Computed values

BaGa4O7 in C2/c was studied in r²SCAN, where its LTC in the direction of easiest heat flow at 300 K from the phonon Boltzmann equation at the r2SCAN level equals 6.23 W/(m·K).
Within r²SCAN, a Sr$_2$Cd$_6$In(20$\bar{2}$1) slab in P$\bar{3}$m1 is found to have a vacuum work function of 3.56 eV.
Within HSE06, CaMg2Al2N4 in Cm is found to have a magnetization M of 0.00 Bohr magnetons per atom.
Within r2SCAN with independent particles and r2SCAN's gap, at long wavelengths, CaMnO$_3$ in Pnma (gap: own, wavelength: 589, thickness: 30) is found to have a long-wavelength refractive index (IPA) of 2.89 and a static birefringence Δn (IPA) of 0.021.
SrNb2O6 in P21/c was studied in G0W0@r2SCAN, where its N$_v$*K* (electrons, G_0W_0) equals 1.5, its G0W0 electron effective mass along the lightest direction equals 0.98 m_0, its m$_e$* (G0W0, heaviest direction) equals 5.41 m_0, its assured electron complexity factor (G0W0) equals 1.5 and its assured electron density-of-states effective mass (G0W0) equals 2.17 m_0.
Within r²SCAN, Ra$_5$Nb$_4$O$_{15}$ in P$\bar{3}$m1 is found to have a volumetric mass density of 7.97 g/cm^3, an E$_{hull}$ (compound itself excluded from the hull) of -25 meV atom⁻¹ and a cohesive energy E$_c$ of 6.28 eV atom⁻¹.
Within r2SCAN+rVV10, graţianite (Bi$_2$MnS$_4$) is found to have a magnetization M of 0.00 Bohr magnetons per atom.
SrPdTeO$_6$ in P$\bar{3}$1c (temperature: 600, bands: hse06, carriers: electrons, doping: 19) was studied in perturbation theory (r2SCAN), where its ε$_∞$ (AMSET input) equals 4.5.